## Ru3NbTi2, thin film exposing the (110) face, t_film ≈ 9 Å, surface ∥ parent {110}_cubic, outermost Ru → Co
HSE results
calculated energy gap: 0.00 eV

## SnPtSc (110) in F-43m, 9.0 Å slab
BEEF-vdW results
calculated energy gap: 0.00 eV

## InCoIrHf in Imm2
HSE results
calculated energy gap: 0.00 eV

## AgTiHfHg in Cmm2
HISS+SOC results
calculated energy gap: 0.00 eV